First-principles data

| Compound | Symmetry | System | Method | Volume [Å³/atom] |
|---|---|---|---|---|
| TiTaAlC | P63mc | - | r²SCAN | 14.0 |
| GeSi10C | P3m1 | +1.5% biaxial strain in the (11-20) plane | SG4 | 18.8 |
| ordered In$_{2.5}$Ga$_{0.5}$S$_4$ | I$\bar{4}$ | under 4 GPa pressure | r2SCAN+SOC | 21.3 |
| ordered In$_{0.5}$Ga$_{0.5}$As$_{0.25}$P$_{0.75}$ | C2 | - | PET-OMAD-S (machine-learned potential) | 23.2 |